Computed values

| compound | case | method | result |
|---|---|---|---|
| aqueous species IrCl4(H2O)2⁻ | octahedral, spin multiplicity 1 | B3LYP-D4/C-PCM with no outer waters | internuclear distance between the most positively charged H and the O bonded to it 0.974 Å; zero-point energy 146.6 kJ/mol; number of atoms coordinated to Ir 6 |
| aqueous [Ga(C2H6O7P2)(H2O)4]⁺ ion | octahedral, singlet, ligand bound by 2 phosphoryl O, protonated at alcohol O and phosphoryl O ×2; ligand, in any protonation state: 1-hydroxyethane-1,1-diphosphonate | B3LYP-D4/C-PCM with no outer waters | internuclear distance between the most positively charged H and the O bonded to it 0.973 Å; zero-point energy 550.1 kJ/mol; number of atoms coordinated to Ga 6 |
| aqueous [Cu(CH4N2S)(H2O)3]⁺ ion | distorted tetrahedral, singlet, ligand bound by 1 S; ligand, in any protonation state: thiourea | B3LYP-D4/C-PCM with no outer waters | internuclear distance between the most positively charged H and the O bonded to it 0.970 Å; zero-point energy 349.1 kJ/mol; number of atoms coordinated to Cu 4 |
| aqueous species TiO(H3SiO4)(OH)2⁻ | tetrahedral, singlet, ligand bound by 1 O, protonated at O ×3; ligand, in any protonation state: silicate | B3LYP-D4/C-PCM with no outer waters | internuclear distance between the most positively charged H and the O bonded to it 0.969 Å; zero-point energy 197.7 kJ/mol; number of atoms coordinated to Ti 4 |